Simulation summary

Compound & Space group & Case & lab value & Functional & Remark & Result \\
\hline
Mn$_{3}$Pt & No. 115 & (001) in-plane biaxial strain of -0.75% & unstrained Mn3Pt (phase not stated): ordered moment = 3 μB (for Mn, triangular structure, neutron diffraction) & DFT (PBEsol) & - & density of electronic states g(E) within roughly 0.4 eV on either side of the Fermi level 1.074 states/eV per atom; largest atomic spin magnetic moment 2.554 μB; strain energy 1.387 meV atom⁻¹; direction-averaged in-plane stress σ$_{ip}$ (positive for tension) -2.290 GPa \\
Ga5AlP6 & Cm & - & - & DFT (PBEsol) & - & computed minimum direct energy gap 1.700 eV \\
ordered MgS$_{0.5}$Se$_{0.5}$ & No. 123 & +1.5% uniaxial deformation along [110] & - & DFT (LDA) & - & directionally averaged hole effective mass (harmonic mean) 0.389 m₀ \\
HgZnF4 & Cmmm & - & - & SevenNet-0 (machine-learned potential) & - & VRH shear modulus G 15.88 GPa; VRH Young's modulus 44.86 GPa \\
Ge$_{2}$Pd$_{3}$ & No. 187 & keeping the Ni$_{3}$Ge$_{2}$ lattice & - & DFT (LDA) & - & computed E$_{g}$ 0.00 eV \\
ordered AlP$_{0.5}$As$_{0.5}$ & No. 156 & (0001) in-plane biaxial strain of -1% & - & DFT (LDA) & without LO-TO splitting & highest phonon wavenumber at q = 0 (without LO–TO splitting) 469 1/cm \\
Ge$_{5}$HfN$_{8}$ & No. 6 & - & - & revPBE & - & computed minimum direct energy gap 1.468 eV \\
AgCrS$_{2}$ (silver chromium disulfide) & No. 160 & - & - & DFT (PBEsol) & doubtful & average electron effective mass 0.61 m₀ \\
SnMgSiGeN4 & Cm & +2% biaxial strain in the (001) plane, other dimensions held & - & DFT (r2SCAN) & - & average electron effective mass 0.62 m₀ \\
Sc3C2F & P-3m1 & P-3m1 order with 33% unlike pairs & - & r2SCAN+rVV10 & - & computed E$_{g}$ 0.70 eV \\
Pt$_{3}$S$_{2}$Se$_{4}$ & No. 12 & - & - & PET-MAD-S 1.6+D3(BJ) (machine-learned potential) & doubtful: it relaxed to a cell whose proportions differ from the given one's by over 8% & VRH shear modulus G 28.13 GPa; VRH Young's modulus 70.12 GPa; isotropic Poisson ratio (VRH) 0.246; longitudinal wave velocity of the polycrystalline aggregate 3.083 km/s; polycrystalline shear wave velocity 1.789 km/s; Θ$_{D}$ (elastic) 216.8 K \\
HfS$_{6}$SnSr$_{2}$ & No. 123 & pressurized to 2.5 GPa & - & DFT (PBEsol) & doubtful & density of electronic states g(E) within roughly 0.2 eV on either side of the Fermi level 0.131 states/eV per atom \\